Relaxed structures from a DFT study of Ta on Hf's site near the interface of amorphous HfO2 on amorphous SiO2

They can include metastable forms and reference structures, such as a clean host or a free molecule. Learned potentials proposed many of the starting structures, and made any amorphous part.

A periodic cell (Hf79O300Si70Ta, charge -2, net moment 1 μB), relaxed in HSE06:
450
Lattice="11 11 0 -11 11 0 0 0 24.3671" pbc="T T T"
O -3.977 14.691 0.03
Hf -2.936 7.386 0.106
Si 8.12 13.375 0.08
Hf -7.657 10.839 0.23
Si -3.003 13.393 0.161
Hf -3.229 18.4 0.195
O 0.656 8.958 0.423
O 1.26 14.297 0.458
O 1.235 3.335 0.634
O 7.206 12.165 0.632
O 0.865 19.84 0.721
Hf -6.67 7.662 0.874
O -3.908 12.263 0.955
O -1.681 13.845 1.026
O -1.653 2.831 1.084
Hf 4.218 7.654 1.14
Hf -0.45 15.7 1.113
Hf -0.382 4.678 1.198
O -4.755 8.04 1.194
O 4.867 9.845 1.254
O -9.294 11.375 1.331
O 6.112 7.401 1.436
O 8.767 8.775 1.432
O -2.294 16.816 1.437
O -2.283 5.83 1.464
O -2.061 8.646 1.453
Hf -3.648 10.085 1.525
Hf 7.158 10.285 1.506
Hf 0.073 10.566 1.475
O 2.123 11.118 1.471
Hf -0.139 21.595 1.508
O 4.219 12.283 1.638
O -7.494 9.373 1.826
O -6.952 11.945 1.874
O -1.864 11.126 1.98
Hf 2.33 13.23 2.001
O 9.006 11.189 2.093
Hf -8.665 13.201 2.099
O 0.652 16.927 2.244
O 0.604 5.883 2.411
O 3.397 17.813 2.438
O 3.339 6.454 2.547
O 3.008 8.816 2.558
O -6.808 14.352 2.579
O 4.052 14.583 2.584
O 0.278 12.403 2.708
Hf -5.284 12.947 2.73
O -5.134 10.816 2.93
O -3.571 14.029 2.948
O 7.341 14.064 2.898
O 0.124 1.353 2.957
O 0.205 9.084 2.979
Hf 3.78 10.594 2.958
O 5.906 11.215 3.012
Hf -1.692 12.911 3.046
Hf 5.545 13.222 3.001
O 0.07 20.223 3.025
Hf -1.786 1.931 3.149
Hf -3.108 5.022 3.161
O -1.189 15.179 3.18
Hf -3.108 16.009 3.164
Hf 1.517 18.72 3.151
O -1.23 4.148 3.26
Hf -1.622 8.284 3.422
O -3.401 9.211 3.385
O 7.361 9.322 3.382
O 1.476 14.515 3.352
Hf -1.835 19.44 3.408
O 1.495 3.455 3.458
Hf 1.666 7.616 3.456
Hf -7.283 10.489 3.482
O -5.038 5.539 3.607
Hf 3.951 16.27 3.716
O -5.015 16.459 3.696
Hf 4.03 5.049 3.757
O 2.767 12.226 3.828
O -8.423 12.066 3.926
O -2.728 6.692 4.316
O -2.769 11.646 4.333
Hf 0.39 16.038 4.28
O -2.742 17.769 4.26
O -0.165 18.16 4.324
Hf 0.358 4.952 4.411
O -8.291 8.826 4.392
O 8.139 11.708 4.432
O -0.185 7.035 4.49
O 2.152 17.086 4.578
O 2.165 5.905 4.729
O -5.562 12.681 4.675
O 4.434 10.024 4.806
Hf -4.344 10.192 4.858
Hf 6.464 10.315 4.873
O 5.458 12.776 4.916
Hf 1.263 13.046 4.949
Hf 1.127 1.965 5.025
O -0.918 13.37 5.064
O -0.99 2.376 5.188
O 2.129 8.618 5.179
O -6.349 10.212 5.211
O -1.566 9.086 5.333
O 3.875 14.951 5.329
O -1.723 20.154 5.337
O -3.403 4.436 5.431
O -4.861 8.251 5.442
O -7.105 14.865 5.418
O -3.309 15.491 5.41
O 6.116 8.299 5.499
O 0.347 11.233 5.452
Hf -4.438 6.297 5.618
O 4.487 6.338 5.566
Hf -4.436 17.358 5.608
O 4.489 17.366 5.556
O -10.724 11.181 5.729
O 1.275 14.947 5.779
O 1.277 3.826 5.899
Hf -1.696 11.362 6.013
O -0.807 16.352 5.97
O -0.842 5.264 6.12
Hf -6.897 8.415 6.131
Hf 4.073 8.406 6.135
Hf 9.177 11.309 6.086
Hf -1.153 18.351 6.172
Hf -1.183 7.282 6.286
Hf -6.517 13.179 6.374
Hf 4.4 13.32 6.513
Hf -1.88 14.647 6.484
Hf -1.993 3.613 6.569
Hf 2.762 5.147 6.642
Hf 1.044 9.805 6.647
O -8.546 12.604 6.646
Hf 2.733 16.162 6.621
O -3.616 10.667 6.674
O 7.272 10.667 6.71
O 2.408 12.725 6.651
O -2.931 17.82 7.033
O -2.993 6.774 7.067
O -2.528 12.839 7.101
O 0.456 19.075 7.125
O 8.385 12.816 7.181
O 0.435 7.937 7.27
O 2.893 9.73 7.316
Hf 0.823 21.112 7.28
O -8.224 9.717 7.368
O 3.203 6.993 7.535
O -6.051 11.54 7.544
O 4.899 11.562 7.502
O 3.154 18.039 7.452
O -1.06 10.219 7.599
O -5.029 13.86 7.611
O 5.944 13.904 7.73
O 9.807 10.338 7.804
O -5.913 8.743 7.886
O 5.089 8.752 7.897
O 3.462 3.653 7.989
O 0.055 14.041 7.989
O 3.47 14.773 7.96
O 1.228 16.571 8.02
O 0.016 3.005 8.09
O 1.294 5.465 8.099
O -5.182 16.754 8.13
O -5.196 5.777 8.176
Hf -4.14 11.96 8.207
Hf 6.775 11.98 8.238
O 1.067 11.127 8.296
O -2.138 15.291 8.384
Hf 1.854 2.253 8.513
O -2.209 4.231 8.498
Hf 1.655 12.98 8.634
O -10.091 11.466 8.754
Hf 1.685 18.455 8.798
Hf 1.705 7.382 8.872
Hf 4.026 10.342 8.941
Hf -3.196 17.021 8.907
Hf -3.227 6.004 8.966
Hf -6.94 10.35 8.952
Hf -5.839 14.986 9.241
Hf -0.149 15.638 9.191
Hf -0.185 4.606 9.251
O -1.226 6.476 9.278
Hf -6.073 7.386 9.35
Hf 4.91 7.363 9.305
Hf 5.097 15.041 9.312
O -1.219 17.483 9.313
Hf -0.65 10.639 9.473
O -7.642 12.267 9.52
O 3.366 12.282 9.514
O -4.858 10.437 9.571
O 6.103 10.452 9.588
O -2.504 12.074 9.609
O 0.43 19.954 9.589
O -7.789 8.508 9.675
O 3.203 8.517 9.676
O 0.482 8.889 9.739
O 8.429 12.121 9.674
O -4.037 7.6 9.817
O 6.952 7.584 9.8
Hf 10.098 10.826 9.769
O 3.767 5.815 9.96
O 3.822 16.816 9.991
O -5.002 13.178 10.064
O 5.967 13.203 10.144
O -4.105 4.622 10.247
O -4.047 15.578 10.155
O 1.407 3.53 10.32
O 1.433 14.638 10.272
O 0.299 12.183 10.377
O 1.051 6.246 10.542
O 1.1 17.328 10.507
O -1.872 9.292 10.592
Hf -2.995 13.834 10.551
Hf 7.975 13.898 10.616
O 9.071 9.272 10.661
O -1.144 14.656 10.837
O -1.154 3.695 10.92
Hf -0.611 7.634 10.931
Hf -3.866 9.371 10.947
Hf -0.581 18.681 10.904
Hf 7.058 9.343 10.974
O -6.972 14.636 11.006
O 4.003 14.65 11.079
O -0.187 0.912 11.207
O 5.15 8.327 11.284
O -5.834 8.359 11.297
O -7.073 10.595 11.272
O 3.921 10.586 11.284
Hf 2.607 5.054 11.437
Hf -6.779 12.671 11.401
Hf 4.266 12.665 11.405
Hf 2.6 16.09 11.449
Hf 0.329 13.606 11.756
Hf 0.292 2.632 11.916
O -2.048 6.615 11.939
O -1.972 17.641 11.967
Si -6.785 9.316 12.209
Si 4.198 9.287 12.195
O -3.642 10.85 12.195
O 7.327 10.86 12.181
O 2.395 12.869 12.295
O -8.6 12.893 12.387
O -3.073 13.368 12.421
O 7.879 13.399 12.477
O 0.334 7.883 12.616
O 0.361 18.971 12.592
O -5.521 12.574 12.904
O 0.991 15.265 12.944
O 0.974 4.388 12.996
O 3.51 5.879 12.991
O -3.729 8.215 12.979
O 7.281 8.206 12.999
O 2.943 8.642 12.984
O -8.038 8.707 13.028
O 5.457 12.546 12.967
Si -3.969 12.165 13.051
Si 7.02 12.155 13.081
O 3.426 16.904 13.071
Si -2.623 7.051 13.351
O 5.212 9.713 13.423
O -5.785 9.762 13.437
Si -2.575 18.077 13.368
O 0.252 12.707 13.545
Si 1.812 12.365 13.743
O 0.347 1.97 13.817
O -9.194 10.805 13.923
O 2.021 10.81 13.926
Si -9.163 12.391 13.857
Si -4.83 8.675 14.132
Si 0.073 18.616 14.123
O -3.328 5.857 14.168
Si 0.04 7.618 14.162
Si 6.178 8.66 14.159
O -1.382 15.14 14.247
O -3.263 16.896 14.22
Si 4.342 6.031 14.349
O -1.565 7.796 14.337
Si 2.323 9.309 14.338
O -1.37 4.198 14.441
O -5.648 7.321 14.38
O 5.379 7.294 14.422
Si -8.715 9.357 14.363
Si 0.209 15.545 14.375
Si 4.313 17.059 14.398
O -1.52 18.826 14.352
Si 0.235 4.592 14.461
O -3.535 11.909 14.589
O 7.499 11.87 14.604
O -5.899 15.612 14.587
O 5.049 15.627 14.629
O 0.421 17.12 14.576
O 0.409 6.169 14.725
O 0.977 8.667 14.945
O 2.652 13.155 14.855
O -8.152 12.955 14.959
O 1.027 19.576 14.987
Si -2.654 4.825 15.225
Si -2.573 15.773 15.163
O -3.951 9.365 15.297
O 7.064 9.361 15.319
O 3.422 9.282 15.517
O -7.648 9.447 15.57
O 3.45 6.265 15.695
O -3.815 3.824 15.793
O 0.8 3.904 15.805
Si -3.384 10.839 15.762
Si 7.734 10.807 15.773
O -3.758 14.841 15.779
O 0.667 14.85 15.756
O 3.545 17.347 15.815
Si -5.375 14.934 15.964
Si 5.559 14.872 15.972
O 4.865 13.415 16.191
O 9.3 10.836 16.251
Si 3.307 12.983 16.319
O -5.996 13.47 16.261
O -1.868 10.871 16.351
Si -7.514 12.961 16.435
O -1.79 16.42 16.418
O -2.068 5.682 16.465
O 0.413 1.428 16.776
O 2.999 11.495 16.827
O 0.222 12.446 16.829
Si 3.365 9.946 16.985
O -4.316 11.257 17.009
Si 0.984 2.942 17.075
Si -7.626 9.932 17.102
O 6.952 11.245 17.106
O -7.693 11.53 17.138
Si 0.832 13.948 17.079
Si 4.136 6.192 17.164
O -5.947 15.844 17.195
Si 4.333 17.198 17.231
O 2.434 13.903 17.333
O 5.001 15.714 17.256
O 2.578 2.933 17.353
O -5.365 7.148 17.377
Si 10.13 11.638 17.404
O 5.185 7.388 17.459
Si -1.043 11.673 17.497
O -6.217 9.572 17.746
O 4.784 9.954 17.659
O 2.38 9.066 17.899
O -8.678 9.116 18.016
Si -2.115 16.748 17.96
O -3.481 17.541 18
O -1.752 1.792 18.14
Si -2.017 5.757 18.067
Si -4.862 10.294 18.161
Si 6.191 10.378 18.217
O -1.92 12.841 18.228
O 2.98 6.434 18.268
O 0.248 3.449 18.424
O 0.094 14.497 18.421
O 3.308 17.619 18.4
O -3.881 9.044 18.456
O -2.226 4.276 18.64
O -0.671 6.477 18.573
Si -4.447 7.538 18.647
Si 6.377 7.488 18.552
O 6.954 8.996 18.571
O 10.601 10.649 18.601
O -0.93 17.63 18.572
O -3.2 6.581 18.711
O -0.604 10.663 18.685
O -2.341 15.382 18.779
Si -1.231 3.078 18.977
Si 2.602 7.866 18.971
Si -1.37 14.135 19.047
Si 2.608 18.921 19.088
O -5.09 11.165 19.481
O 6.003 11.265 19.531
O 1.235 18.428 19.698
O 1.256 7.691 19.775
Si -0.259 7.244 19.935
Si -0.334 18.265 19.921
O 5.917 6.999 20.021
O 3.724 8.337 20.03
O -5.188 7.326 20.056
Si 10.02 10.302 20.082
O -1.1 8.602 20.222
Si -1.126 10.211 20.158
O 8.522 10.849 20.191
O -0.981 19.706 20.241
O -7.472 8.493 20.307
O -2.642 10.697 20.398
O -1.25 2.892 20.585
Si -4.03 11.46 20.647
Si 7.127 11.502 20.655
O -3.822 13.04 20.723
O -1.38 13.878 20.654
O 7.284 13.092 20.794
Si 4.732 7.526 21.011
Si -6.337 7.668 21.125
O -0.394 6.234 21.192
O 10.906 11.002 21.245
O -0.618 17.288 21.174
O -0.233 10.924 21.303
Si -2.55 2.903 21.554
O 3.908 6.277 21.624
Si -2.709 13.82 21.592
O 3.941 17.338 21.674
O -3.154 4.361 21.88
O -3.321 15.26 21.924
O 6.668 10.858 22.022
O -4.698 10.973 22.016
O 5.341 8.539 22.09
O -5.615 8.525 22.309
O 1.041 13.007 22.387
Si 0.513 11.471 22.625
O 5.247 15.278 22.6
Si 0.406 0.428 22.716
O 0.982 1.956 22.669
Si -0.205 6.705 22.741
O 1.164 7.631 22.683
O 2.647 15.193 22.711
Si -0.478 17.747 22.73
O 0.874 18.707 22.692
O 2.535 4.216 22.82
O 1.806 10.407 22.807
O -5.908 15.262 22.764
Si 3.934 16.201 22.837
Si 3.813 5.263 22.897
Si 5.738 9.902 22.943
Si -4.86 9.764 23.038
O -9.291 10.385 23.04
O -2.501 13.033 23.009
O 8.782 13.17 22.961
Si -4.245 4.638 23.059
Si -4.376 15.624 23.107
O -1.496 7.537 23.169
O -1.726 18.565 23.249
Si 1.989 13.879 23.383
O -4.228 17.163 23.394
O -4.151 6.16 23.5
Si 1.974 2.893 23.562
Si 1.635 8.9 23.557
Si 1.546 19.788 23.642
O -0.26 16.463 23.701
O -0.119 5.47 23.794
O -7.848 8.666 23.839
O -3.477 9.38 23.783
O 10.448 11.106 23.945
O 3.114 12.8 23.871
O 6.902 9.308 24.029
O -0.252 11.399 24.017
O 3.181 8.896 24.077
O -7.878 12.896 24.133
O 3.808 6.148 24.229
O 3.993 16.967 24.246
O -5.728 10.324 24.284
Ta 3.693 10.954 24.314
O 7.125 14.665 24.31

A periodic cell (Hf79O300Si70Ta, charge -3, net moment 2 μB), relaxed in HSE06:
450
Lattice="11 11 0 -11 11 0 0 0 24.3671" pbc="T T T"
O -3.961 14.71 0.019
Hf -2.981 7.397 0.125
Si 8.115 13.445 0.138
Hf -3.197 18.409 0.146
Si -3.012 13.392 0.156
Hf -7.802 10.789 0.279
O 0.71 8.989 0.49
O 1.17 14.386 0.466
O 0.783 19.67 0.464
O 1.191 3.352 0.632
O 7.2 12.281 0.807
Hf -6.712 7.655 0.88
O -3.94 12.26 0.932
O -1.699 13.841 1.026
O -1.623 2.9 1.09
Hf -0.443 15.709 1.092
Hf -0.37 4.746 1.209
Hf 4.27 7.629 1.167
O -4.807 8.021 1.204
Hf -0.288 21.268 1.18
O 4.996 9.77 1.325
O -9.545 11.32 1.294
O 6.184 7.319 1.415
O -2.296 16.85 1.388
O -2.098 19.837 1.361
O -2.289 5.853 1.482
O -2.091 8.644 1.464
Hf -3.633 10.106 1.545
Hf 7.173 10.301 1.501
Hf 0.12 10.622 1.507
O 2.111 11.211 1.516
O 4.317 12.236 1.634
O -7.682 9.305 1.86
O -7.088 11.864 1.905
Hf 2.446 13.268 1.9
O -1.87 11.14 1.973
O 9.171 11.247 2.032
Hf -8.779 13.164 2.126
O 0.633 16.945 2.243
O 0.618 5.96 2.417
O 3.016 8.854 2.54
O -6.776 14.292 2.479
O 4.154 14.577 2.544
O 3.409 17.774 2.46
O 3.353 6.49 2.595
Hf -5.317 12.916 2.704
O 0.234 12.41 2.818
Hf 3.819 10.613 2.941
O -5.187 10.786 2.906
Hf 5.676 13.206 2.888
O -3.624 14.021 2.919
O 0.129 20.133 2.9
O 0.198 9.137 3.009
O 5.982 11.198 3.041
O 7.467 14.09 2.95
O 0.297 1.794 3.095
Hf -1.693 1.96 3.128
Hf -1.731 12.933 3.053
Hf -3.197 16.025 3.063
Hf -3.062 5.051 3.211
O -1.241 15.201 3.151
Hf 1.567 18.678 3.19
O -1.159 4.207 3.287
O 7.434 9.278 3.299
O 1.497 14.548 3.277
Hf -1.617 8.321 3.432
O -3.414 9.224 3.396
Hf -1.771 19.381 3.385
O 1.868 3.71 3.453
Hf 1.689 7.692 3.479
Hf -7.336 10.464 3.512
O -5.005 5.537 3.629
Hf 3.862 4.913 3.685
Hf 3.988 16.233 3.714
O -5.106 16.392 3.673
O 2.814 12.274 3.783
O -8.443 12.044 3.978
Hf 0.362 16.014 4.247
O -2.769 17.726 4.185
O -2.81 11.654 4.33
O -0.161 18.142 4.348
Hf 0.404 5.031 4.413
O -2.707 6.729 4.354
O 8.234 11.664 4.376
O -0.175 7.087 4.504
O -8.303 8.799 4.462
O 2.148 17.052 4.588
O -5.581 12.665 4.667
O 2.166 5.995 4.791
O 4.494 10.057 4.815
Hf 6.542 10.233 4.836
O 5.51 12.884 4.82
Hf 1.244 13.028 4.816
Hf -4.365 10.208 4.86
Hf 1.128 2.006 5.067
O -0.97 13.387 5.054
O -1.001 2.371 5.249
O 2.147 8.699 5.197
O -6.367 10.209 5.222
O -1.594 9.12 5.339
O 3.863 14.965 5.327
O -1.721 20.114 5.294
O -3.373 15.472 5.39
O -3.372 4.473 5.46
O -4.863 8.263 5.459
O 6.135 8.282 5.454
O 0.335 11.252 5.451
O -7.056 14.908 5.467
Hf -4.492 17.31 5.534
O 4.493 17.369 5.55
Hf -4.436 6.313 5.644
O 4.469 6.382 5.619
O -10.712 11.205 5.738
O 1.257 14.903 5.737
O 1.285 3.863 5.884
Hf -1.706 11.374 6.006
O -0.827 16.328 5.954
O -0.821 5.306 6.129
Hf -6.899 8.405 6.142
Hf 4.082 8.442 6.138
Hf 9.181 11.369 6.089
Hf -1.176 18.323 6.18
Hf -1.181 7.324 6.293
Hf -6.508 13.185 6.378
Hf 4.437 13.302 6.407
Hf -1.941 14.654 6.449
O 2.442 12.688 6.541
Hf -1.96 3.647 6.586
Hf 2.692 16.158 6.581
Hf 2.8 5.197 6.662
Hf 1.033 9.889 6.711
O -3.628 10.665 6.68
O 7.275 10.7 6.675
O -8.524 12.631 6.674
O -2.971 17.778 6.999
O -2.987 6.803 7.09
O -2.552 12.841 7.098
O 0.432 19.058 7.127
O 8.365 12.853 7.187
O 0.446 7.982 7.268
Hf 0.806 21.096 7.277
O -8.239 9.714 7.384
O 2.882 9.757 7.367
O 3.12 18.027 7.426
O 4.894 11.582 7.499
O 3.222 7.026 7.583
O -1.024 10.256 7.585
O -6.067 11.536 7.554
O -5.036 13.853 7.637
O 5.922 13.925 7.68
O 9.793 10.337 7.79
O -5.929 8.726 7.908
O 5.097 8.773 7.897
O 3.408 14.706 7.935
O 3.451 3.672 8.025
O 0.058 14.011 8.018
O 1.211 16.541 8.009
O 0.033 3.034 8.087
O 1.298 5.501 8.105
O -5.201 5.779 8.158
Hf -4.15 11.954 8.207
Hf 6.76 12 8.228
O -5.214 16.734 8.174
O 1.051 11.248 8.368
O -2.142 15.286 8.367
Hf 1.863 2.258 8.532
O -2.201 4.238 8.525
Hf 1.787 13.091 8.452
O -10.106 11.469 8.739
Hf 1.673 18.431 8.789
Hf 1.695 7.416 8.877
Hf -3.214 17.008 8.887
Hf -3.231 6.011 8.969
Hf -6.954 10.342 8.959
Hf 4.03 10.356 8.959
Hf -0.171 15.608 9.195
Hf -0.169 4.629 9.263
O -1.232 6.485 9.293
Hf 4.898 7.367 9.297
Hf -5.853 14.987 9.274
Hf 5.087 15.031 9.272
O -1.232 17.48 9.294
Hf -6.091 7.373 9.37
Hf -0.68 10.655 9.513
O -7.654 12.257 9.542
O 3.356 12.288 9.519
O -4.876 10.426 9.579
O 6.117 10.463 9.583
O -2.539 12.063 9.602
O 0.424 19.945 9.578
O -7.806 8.489 9.68
O 3.202 8.532 9.7
O 0.466 8.905 9.745
O 8.434 12.13 9.666
O -4.056 7.583 9.843
O 6.947 7.585 9.784
Hf 10.092 10.83 9.757
O 3.785 16.798 9.949
O 3.776 5.819 9.998
O -5.024 13.171 10.101
O 5.968 13.206 10.099
O -4.129 4.621 10.231
O -4.036 15.559 10.161
O 1.405 3.543 10.335
O 1.42 14.592 10.27
O 1.082 17.305 10.497
O 1.047 6.258 10.55
O -1.903 9.274 10.585
Hf -3.001 13.816 10.568
Hf 7.98 13.911 10.595
O 9.071 9.274 10.655
O 0.098 12 10.71
O -1.155 14.649 10.842
O -1.152 3.703 10.928
Hf -0.617 7.644 10.939
Hf -0.593 18.671 10.888
Hf 7.056 9.341 10.961
Hf -3.888 9.365 10.955
O -6.984 14.634 11.044
O 4.004 14.655 11.053
O -0.185 0.916 11.195
O -5.853 8.344 11.316
O 5.152 8.334 11.285
O -7.081 10.586 11.29
O 3.929 10.596 11.282
Hf -6.775 12.665 11.416
Hf 4.239 12.677 11.393
Hf 2.577 16.065 11.441
Hf 2.605 5.066 11.453
Hf 0.316 13.585 11.779
Hf 0.288 2.631 11.922
O -1.989 17.638 11.948
O -2.041 6.611 11.957
Si -6.797 9.308 12.226
Si 4.196 9.295 12.193
O -3.664 10.844 12.204
O 7.327 10.851 12.185
O 2.398 12.883 12.321
O -8.612 12.88 12.391
O -3.094 13.365 12.443
O 7.877 13.395 12.454
O 0.33 7.894 12.625
O 0.351 18.944 12.583
O -5.537 12.56 12.939
O 5.45 12.556 12.937
O 1.007 15.302 12.94
O 0.979 4.381 13.017
O 3.496 5.904 13.009
O -3.73 8.211 12.991
O 7.269 8.196 12.992
O -8.055 8.701 13.042
O 2.93 8.674 12.984
O 3.448 16.881 13.049
Si -3.982 12.156 13.069
Si 7.008 12.159 13.061
Si -2.62 7.052 13.366
O 5.206 9.716 13.427
Si -2.588 18.066 13.351
O -5.796 9.747 13.457
O 0.283 12.814 13.642
O 0.337 1.959 13.822
Si 1.825 12.401 13.781
O 1.98 10.836 13.948
Si -9.168 12.396 13.867
O -9.166 10.813 13.976
Si -4.834 8.662 14.145
Si 0.061 18.604 14.117
O -3.318 5.858 14.189
Si 0.039 7.628 14.17
Si 6.176 8.664 14.154
O -1.373 15.136 14.239
O -3.273 16.875 14.195
Si 2.309 9.336 14.341
O -1.534 18.811 14.339
Si 4.333 6.044 14.364
O -5.644 7.3 14.379
O 5.375 7.302 14.444
O -1.566 7.803 14.351
Si -8.718 9.346 14.384
Si 0.22 15.54 14.373
Si 4.321 17.034 14.384
O -1.362 4.194 14.455
Si 0.24 4.597 14.477
O -3.531 11.891 14.603
O 7.445 11.894 14.601
O -5.913 15.62 14.59
O 5.059 15.604 14.634
O 0.412 17.118 14.597
O 0.407 6.176 14.729
O 2.717 13.15 14.88
O 0.975 8.674 14.955
O -8.165 12.999 14.959
O 1.002 19.58 14.98
Si -2.579 15.757 15.141
Si -2.642 4.824 15.24
O -3.958 9.354 15.314
O 7.072 9.371 15.303
O 3.411 9.306 15.515
O -7.648 9.397 15.592
O 3.44 6.268 15.711
Si 7.733 10.822 15.75
O -3.8 3.822 15.809
O 0.802 3.928 15.834
Si -3.382 10.826 15.78
O -3.767 14.828 15.757
O 0.682 14.854 15.761
O 3.544 17.323 15.797
Si -5.382 14.932 15.958
Si 5.575 14.866 15.986
O 9.314 10.89 16.163
O 4.896 13.409 16.241
O -5.998 13.465 16.258
O -1.866 10.86 16.372
Si -7.52 12.965 16.429
Si 3.335 12.98 16.358
O -1.813 16.404 16.404
O -2.051 5.673 16.483
O 0.423 1.448 16.762
O 0.232 12.444 16.837
O 3.015 11.497 16.878
Si 3.385 9.944 16.994
O -4.314 11.25 17.026
Si 0.99 2.954 17.095
Si -7.628 9.924 17.111
O 7.011 11.216 17.129
O -7.704 11.521 17.104
Si 0.843 13.948 17.082
Si 4.122 6.18 17.181
O -5.954 15.835 17.195
Si 4.339 17.202 17.212
O -5.366 7.166 17.348
O 2.443 13.907 17.349
O 5.019 15.725 17.259
O 2.585 2.93 17.37
Si 10.131 11.648 17.35
O 5.159 7.381 17.489
Si -1.036 11.675 17.508
O 4.828 9.946 17.616
O -6.225 9.585 17.78
O 2.418 9.054 17.917
Si -2.142 16.737 17.941
O -8.687 9.119 18.026
O -3.529 17.491 17.99
O -1.729 1.784 18.143
Si -2.018 5.748 18.087
Si -4.856 10.289 18.183
Si 6.223 10.346 18.22
O -1.917 12.85 18.221
O 2.968 6.412 18.29
O 0.103 14.5 18.422
O 3.318 17.622 18.381
O 0.261 3.434 18.459
O -3.875 9.034 18.458
O 10.578 10.586 18.486
O -0.973 17.661 18.516
O -0.685 6.486 18.596
Si -4.457 7.532 18.633
Si 6.359 7.455 18.575
O 6.961 8.954 18.589
O -2.211 4.266 18.662
O -3.227 6.553 18.707
O -0.597 10.687 18.713
O -2.329 15.381 18.786
Si -1.224 3.062 19.004
Si 2.616 7.853 18.994
Si -1.359 14.135 19.048
Si 2.592 18.903 19.076
O -5.069 11.143 19.513
O 6.023 11.226 19.536
O 1.216 18.364 19.634
O 1.256 7.694 19.781
Si -0.355 18.247 19.875
O 5.905 6.96 20.042
O -5.221 7.324 20.028
Si -0.261 7.259 19.952
Si 10.047 10.292 19.994
O 3.733 8.315 20.058
O -1.096 8.62 20.23
Si -1.102 10.229 20.194
O 8.563 10.859 20.155
O -0.953 19.705 20.216
O -7.515 8.473 20.316
O -2.619 10.709 20.453
O -1.272 2.874 20.615
Si -4.018 11.46 20.683
Si 7.154 11.461 20.658
O -3.812 13.043 20.718
O -1.361 13.862 20.652
O 7.276 13.056 20.812
O 0.017 0.039 21.059
Si 4.741 7.512 21.053
Si -6.35 7.67 21.117
O -0.682 17.251 21.104
O -0.41 6.265 21.216
O -0.179 10.912 21.33
Si -2.581 2.883 21.581
Si -2.692 13.813 21.589
O 3.898 6.279 21.679
O 3.95 17.34 21.687
O -3.189 4.343 21.89
O -3.289 15.259 21.91
O 6.753 10.779 22.015
O 5.386 8.521 22.105
O -4.701 11.01 22.056
O -5.617 8.552 22.269
O 1.088 13 22.406
O 0.92 18.626 22.479
Si -10.571 11.397 22.575
O 5.223 15.269 22.624
O 0.973 1.934 22.654
O 1.127 7.685 22.706
Si 0.567 11.463 22.659
O 2.606 15.231 22.709
O -5.877 15.257 22.738
Si -0.473 17.718 22.654
O 2.559 4.176 22.846
Si -0.232 6.761 22.76
Si 3.913 16.2 22.847
Si 3.832 5.235 22.933
O -9.286 10.341 22.935
O 1.86 10.409 22.87
Si 5.747 9.911 22.963
O -2.504 13.026 23.007
O 8.725 13.176 23.011
Si -4.271 4.652 23.069
Si -4.93 9.792 23.059
Si -4.35 15.633 23.084
O -1.54 7.57 23.186
O -1.676 18.589 23.2
O -4.183 17.178 23.338
Si 1.951 13.931 23.427
Si 1.568 19.706 23.448
O -4.174 6.182 23.472
Si 1.941 2.875 23.583
Si 1.684 8.897 23.617
O 10.369 10.982 23.685
O -0.265 16.464 23.659
O -0.127 5.522 23.804
O -7.859 8.62 23.793
O -3.556 9.405 23.831
O 6.96 9.317 24.045
O -0.233 11.409 24.032
O 3.233 8.78 24.075
O 3.035 12.955 24.112
O -7.963 12.846 24.194
O 3.861 6.071 24.292
O -5.873 10.315 24.261
Ta 3.781 10.91 24.344
O 3.976 16.959 24.262
O 7.113 14.724 24.353
